[r2SCAN] orthorhombic Cu2S2SeSi(010) surface (Imm2), d_slab = 11.0 Å: electron affinity = 4.00 eV
[WC] monoclinic ClO2SbSr(010) surface (P21/m), d_slab = 12.5 Å: electron affinity = 1.91 eV